DFT results

PBE0-D3(BJ) gives the gas-phase reaction ZnMe2(OMe2) → ZnMe2 + Me2O a Zn-O internuclear distance to the outgoing ligand in the undissociated reactant of 2.436 angstrom, a summed Wiberg-Mayer bond order to the departing ligand of 0.05, a compliance-based force constant of the bond that breaks of 14 N/m, a Bader charge of the leaving ligand in the reactant of 0.01 e and a bond snapping energy (electronic, unrelaxed fragments) of 33 kJ mol⁻¹.
PBE0-D3(BJ) gives the gas-phase reaction Zn(OSiMe3)2 → Zn(OSiMe3) + OSiMe3 a Zn-O internuclear distance to the outgoing ligand in the undissociated reactant of 1.741 angstrom, a summed Wiberg-Mayer bond order to the departing ligand of 0.46, a compliance-based force constant of the bond that breaks of 389 N/m, a Bader charge of the leaving ligand in the reactant of -0.63 e and a bond snapping energy (electronic, unrelaxed fragments) of 429 kJ mol⁻¹.
PBE0-D3(BJ) gives the gas-phase reaction Zn(OiPr)2 → Zn(OiPr) + OiPr a Zn-O internuclear distance to the outgoing ligand in the undissociated reactant of 1.759 angstrom, a summed Wiberg-Mayer bond order to the departing ligand of 0.48, a compliance-based force constant of the bond that breaks of 352 N/m, a Bader charge of the leaving ligand in the reactant of -0.60 e and a bond snapping energy (electronic, unrelaxed fragments) of 357 kJ mol⁻¹.
PBE0-D3(BJ) gives the gas-phase reaction ZnCl2(thf) → ZnCl2 + THF (thf: tetrahydrofuran) a Zn-O internuclear distance to the outgoing ligand in the undissociated reactant of 2.078 angstrom, a summed Wiberg-Mayer bond order to the departing ligand of 0.13, a compliance-based force constant of the bond that breaks of 69 N/m, a Bader charge of the leaving ligand in the reactant of 0.06 e and a bond snapping energy (electronic, unrelaxed fragments) of 104 kJ mol⁻¹.
PBE0-D3(BJ) gives the gas-phase reaction ZnCl(OSiMe3) → ZnCl + OSiMe3 a Zn-O internuclear distance to the outgoing ligand in the undissociated reactant of 1.740 angstrom, a summed Wiberg-Mayer bond order to the departing ligand of 0.45, a compliance-based force constant of the bond that breaks of 388 N/m, a Bader charge of the leaving ligand in the reactant of -0.62 e and a bond snapping energy (electronic, unrelaxed fragments) of 418 kJ mol⁻¹.
PBE0-D3(BJ) gives the gas-phase reaction Zn(NMe2)(OH) → Zn(NMe2) + OH a Zn-O internuclear distance to the outgoing ligand in the undissociated reactant of 1.759 angstrom, a summed Wiberg-Mayer bond order to the departing ligand of 0.49, a compliance-based force constant of the bond that breaks of 369 N/m, a Bader charge of the leaving ligand in the reactant of -0.62 e and a bond snapping energy (electronic, unrelaxed fragments) of 419 kJ mol⁻¹.